Simulation summary

Formula, Space group, Case, Theory, Principal ¹³C hyperfine value (smallest in size) [MHz], Principal ¹³C hyperfine value (middle in size) [MHz], Principal ¹³C hyperfine value (largest in size) [MHz], Core-polarization part of the isotropic ¹³C hyperfine coupling [MHz]
4H-carborundum, P63mc, "O_i–C_i pair, 4H polytype, charge +1, spin 1/2, about Cs symmetry, nucleus: C with 1 C at 1.44 Å and 3 Si at 1.85 to 1.92 Å, 1.44 Å from the atom with the most spin", HSE06 hybrid DFT, 2.42, -17.9, -20.1, -5.40